DD-PBE0 on HSE06 geometries run on diamond cubic Si (Fd-3m), Te on Si's site next to Zn on Si's site, charge +1, spin 1/2, about Cs symmetry (remark: probably depends on the cell's size) finished: total spin population on the Si atoms = 0.91 electrons, total spin population on the Te atoms = 0.00 electrons, total spin population on the Zn atoms = 0.09 electrons